DFT results

According to r2SCAN+rVV10//rev-vdW-DF2, the reaction Ru(CO)5(g) + 3 [AlH(CH3)2]2(g) → RuAl6(s) + 5 CO(g) + 6 CH3(g) + 6 CH4(g) (remark: this method missed its lab check, putting depositions too far uphill) has an electronic contribution to the reaction energy of 8.82 eV, a Gibbs free energy change at 200 °C for gaseous reactants and products each at 1 bar of 0.53 eV, a Gibbs free energy change at 300 °C for gaseous reactants and products each at 1 bar of -1.10 eV and a Gibbs free energy change at 400 °C for gaseous reactants and products each at 1 bar of -2.69 eV.
According to r2SCAN+rVV10, the band of the Ge-Cl stretch of Cl bonded to Ge (one mode per cell) at the reacting site before the step SiCl2(g) + Cl* → SiCl3* (at a surface Ge atom next to Si) on chlorine-terminated Si(001) 2×1 surface (in-plane cell area of 2.4 nm²) has an average length of the stretching bonds of 2.167 Å and a k_∥ (Cartesian, interatomic, along the bond) of 12.6 eV/Å².
According to PBEsol, perovskite-type SrTiO3 incorporating 1 Y on the Ti sublattice and 1 H in the interstices per 8 formula units (most stable configuration found, fully relaxed, P1 symmetry, pseudocubic a ≤ b ≤ c) (remark: the same calculation in PBEsol on the r2SCAN+rVV10 structure missed its lab check) has an ε_∞ along a of 5.52, an electronic dielectric constant ε_∞ along b of 5.30 and an electronic (ion-clamped) permittivity along c of 5.20.
According to B3LYP-D4/C-PCM with no outer waters, the uncharged aqueous species [Ti(C2H3O3)(OH)3(H2O)] (distorted octahedral, singlet, ligand bound by 1 alcohol OH and 1 carboxyl O, protonated at coordinated alcohol O; ligand, in any protonation state: glycolate) has an O–H bond length of the H with the most positive partial charge of 0.970 Å, a zero-point vibrational energy of 313.6 kJ/mol and a CN(Ti) of 6.
According to r²SCAN, an O atom (bonded to 1 In and 3 Zn; 2.79 Å from the defect) at an O vacancy (charge +2; the missing O was bonded to 3 In; nearest metals In at 2.2 Å, In at 2.3 Å, In at 2.4 Å, Zn at 2.8 Å and Ga at 3.4 Å) in melt-quenched amorphous InGaZnO4 (quench rate 3 K/ps) (remark: not checked against measurements; a learned potential made the glass; includes a lasting rearrangement of the glass; without the cell's charged background, about 0.2 eV higher per unit of positive charge; with the core hole its sign may differ) has an O 1s binding energy shift in the initial-state approximation, relative to the O mean in the pristine film of 0.20 eV and an O 1s BE shift (initial state only, same atom, defective minus pristine) of 0.53 eV.
According to RPA@PBEsol//r2SCAN+rVV10, SiCl4 on bare beta-Ga2O3(010) (intact molecule, surface coverage 0.73 nm^-2) (remark: not checked against measurements; the surface is metastable, as it has a lower form; at best metastable, as a reacted form is lower in r2SCAN+rVV10) has an adsorption energy (negative if bound) of -1.72 eV.
At the r2SCAN + Boltzmann transport with electron-phonon scattering level, rock-salt ScP (Fm-3m) (remark: this method missed its lab check) shows a resistivity due to electron-phonon scattering at 295 K of 15.8 micro-ohm cm and an electron mean free path λ at 295 K, from the ρλ product and the phonon-limited resistivity of 31.1 nm.
According to ωB97M-V/SMD//B3LYP-D4 with 12 explicit outer waters, [Ti(C6H4O2)(OH)3(H2O)]- (solvent: water) (octahedral, singlet, ligand bound by 2 phenolic O; ligand, in any protonation state: catecholate) has a total IAO charge on the outer water molecules of -0.18 e.
At the detailed balance with unit sticking on rev-vdW-DF2 level, Al(CH3)2Cl adsorbed on Al-terminated γ-TiAl(110) (remark: this method missed its lab check on binding energies) shows a base-10 logarithm of the desorption rate constant in s⁻¹ at 200 °C of 4.7, a base-10 logarithm of the desorption rate constant in s⁻¹ at 300 °C of 7.0 and a base-10 logarithm of the desorption rate constant in s⁻¹ at 400 °C of 8.5.
According to DD-RSH-CAM, hydrogen on the oxygen site in tetragonal perovskite BaO3Ti (site 1b, first coordination shell 2 × Ti, average site–Ti distance 2.05 Å) (remark: the perfect host is probably unstable at 0 K; this method missed its lab check on levels) has a photoluminescence linewidth at 300 K for recombination of a valence-band hole with the defect in charge state 0 of 0.82 eV.
According to BEEF-vdW on rescaled rev-vdW-DF2 geometries, Ti in place of one Pd atom 1.9 Å below the Pd(100) surface (remark: the same calculation in rev-vdW-DF2 missed its lab check on pure metals) has a substitution energy E_sub (Ti on the Pd site, elemental solid reference states) of -3.30 eV and a segregation energy ΔE_seg referenced to a like site 3.9 Å beneath the surface (negative values favour this site) of -0.14 eV.
According to r2SCAN on PBEsol geometries, nitrogen atoms inserted at random interstitial positions in Ir (Fm-3m) (concentration of 12.0 per 100 host sites) has an approximate percentage of the projected density of states at E_F on Ir atoms of 99 % and an approximate percentage of the projected density of states at E_F on N atoms of 1 %.
According to PBEsol, Zn-Zr co-doped wurtzite AlN with 16.7% Zn and 16.7% Zr on the cation sites ((0001) film, 0% biaxial strain, one Al32Zn8Zr8N48 SQS) (remark: the same calculation in r2SCAN+rVV10 missed its lab check) has an ε_xx^∞ (x ⊥ c) of 5.75 and an electronic contribution-only relative permittivity ε_∞,33, 3 ∥ c of 5.99.
At the r²SCAN level, substitutional Si on Ru sites at the RuAl(110)/TaN(0001) interface (WC-type TaN, Ta-terminated) (solute on an Ru site 1.5 Å from the interface, one per 1.51 nm², 6:10 cell match, 24.7° rotation, TaN strain 1.6% and -0.5%) (remark: not checked against measurements; an idealized interface, with no sites tried inside the TaN; the solute has traded sites with a host atom; the solute relaxes over 1 Å off that site) shows a solute segregation energy, referenced to a substitutional site in bulk RuAl (negative values favour segregation) of -0.64 eV.
According to r2SCAN+rVV10, the reaction O-H* + SiH3(nBu) → O-SiH2(nBu)* + H2 (SiH3(nBu) = butylsilane) on a-SiO2 slab with 4.1 surface OH per nm² (A = 1.45 nm² per cell) (remark: one patch of a glass that a learned potential made; the slab has a lower form) has a d(Si–O) of the new bond in the product of 1.67 Å.
According to r2SCAN+rVV10, the reaction Ni(HCOO)* + Cl* → Ni vacancy + NiCl(HCOO)(g) at a top Ni atom (originally bonded to 5 Cl) on NiCl2(10-14) (1.44 nm² cell) (remark: not checked against measurements) has an E_des of the etch product of 3.28 eV.
At the rev-vdW-DF2 level, Ru(PF3)4 adsorbed on Ru(0001) precovered with 7.5 O per nm² (1.59 nm² cell) (remark: this method missed its lab check on clean surfaces; an adsorbed state may be short-lived) shows an energy of formation from Ru(s), HF(g), PH3(g) and H2(g) of -8.24 eV and a change in E_ads with respect to the pristine surface (positive = less strongly bound) of 1.21 eV.
According to r²SCAN, tetragonal (P42/nmc) ZrO2 with Nd on 12.5% of the cation sites and compensating vacancies on 3.12% of the O sites (stress-free, one quasi-random Zr28Nd4O62 cell) (remark: not checked against measurements) has an average ion-clamped dielectric constant ε_∞ of 4.97.
According to rev-vdW-DF2//r2SCAN+rVV10, AlMe2Cl adsorbed on bare diamond(100), with symmetric dimers (2×1) (intact molecule, surface coverage 0.99 nm^-2) (remark: the same calculation in r2SCAN+rVV10 missed its lab check; partly dissociated, with a bond stretched by over 18%; at best metastable, as a reacted form is lower in r2SCAN+rVV10) has a ΔE_ads relative to ½ [Al(CH3)2Cl]2(g) of -0.47 eV.
According to scalar-relativistic ωB97M-V, an isolated pair of neutral Cs and Bi atoms (lowest electronic state found, relative to the separate atoms) (remark: not checked against measurements) has a potential energy of interaction with the atoms 0.9 Å apart of 631.9 eV, a potential energy of interaction with the atoms 1 Å apart of 406.4 eV and a potential energy of interaction with the atoms 1.1 Å apart of 267.1 eV.
According to rev-vdW-DF2, H loss from CH3C(CH2)CH3* to give CH3C(CH)CH3* and H* on the Si-terminated (10-11) facet of hexagonal-phase MoSi2 (remark: this method missed its lab check) has an activation barrier relative to the adsorbed reactant of 0.69 eV and a TS energy vs. gas-phase reactant of -0.63 eV.
At the scalar-relativistic LDA level, a pair of neutral V and Ir atoms in vacuum (lowest potential curve found, separated-atom asymptote set to zero) (remark: not checked against measurements; lacks spin-orbit coupling, which matters here) shows a potential energy of interaction with the atoms 1.6 Å apart of -2.984 eV and a potential energy of interaction with the atoms 1.8 Å apart of -6.392 eV.
According to transition-state theory on r2SCAN+rVV10, the etch step (*C)3SiH + H(g) → (*C)2SiH2 + *C• (H• breaking the Si-C back bond, from the Si side) on H-terminated 4H-SiC(0001) (one H per surface Si atom) (simulation cell of 0.98 nm²) (remark: this method missed its lab check on barriers; a lower path may exist; on the hexagonally stacked one of this polytype's two terraces; semilocal DFT tends to lower or remove radicals' barriers) has a log10 of the forward rate per vacant site (s⁻¹) from the gas at a reactant partial pressure of 1 Torr and 25 °C of -4.6, a log10 of the forward rate per vacant site (s⁻¹) from the gas at a reactant partial pressure of 1 Torr and 250 °C of -0.5 and a log10 of the forward rate per vacant site (s⁻¹) from the gas at a reactant partial pressure of 1 Torr and 600 °C of 1.6.
At the optB86b-vdW level, a bilayer of GaSe-type In2SSe (Se-In-In-S from the bottom) on InSe sliding from AbbA BaaB to AbbA CbbC stacking (stacking sequence read from the bottom up, capital letters denote anions, lattice-matched by strain) (remark: not checked against measurements) shows a cell parameter a of 3.982 Å, a change in electrostatic potential difference across the slab (vacuum above minus vacuum below) of -0.4 mV and a switchable P_2D (half the absolute change in vertical dipole per area) of 0.002 pC/m.